[HSE] CsHg2InSe4 in I222, No. 23: E_form = -0.69 eV atom⁻¹
[PET-MAD-S 1.6 (machine-learned potential)] AlInGaBSb3As in Pm, No. 6: E_form = 0.00 eV atom⁻¹
[TASK] CaAl2Te4 in P4/nbm, No. 125: electron effective mass = 0.40 m_e
[GGA-PBEsol] CsLiSeO4 in F-43m: electron effective mass = 0.68 m_e
[r2SCAN+SOC] Y4Sn2N in I4/mmm, No. 139: cell volume per atom = 25.1 Å³/atom
[r2SCAN+D3(BJ)] AgCuAl2S4 in I-42m: orientationally averaged effective hole mass (harmonic average) = 0.701 m_e
[GGA-PBEsol] KCuO in I4/mmm, No. 139, +3% biaxial strain in the (001) plane: calculated bandgap = 1.12 eV
[r²SCAN] CdLuAlSe3Te in P1, No. 1: cell volume per atom = 30.6 Å³/atom
[GGA-PBEsol] CsKTe in P4/nmm: orientationally averaged effective hole mass (harmonic average) = 1.275 m_e, Hill shear modulus = 6.07 GPa, Young's modulus (Voigt–Reuss–Hill average) = 15.82 GPa, second-order elastic constant C11 = 22.13 GPa, second-order elastic constant C12 = 6.02 GPa
[HSE] SrCuZnGa2 in I-4m2, No. 119: density of states within about 0.2 eV of the Fermi energy = 0.396 states/eV per atom
[r²SCAN] HfZrS2Se2 in C2/m: calculated bandgap = 0.77 eV
[rev-vdW-DF2] Na2CaHfTe4 in P2/m, No. 10, -1.6% biaxial strain in the (001) plane: strain energy = 3.337 meV/atom, mean in-plane stress (negative in compression) = -1.115 GPa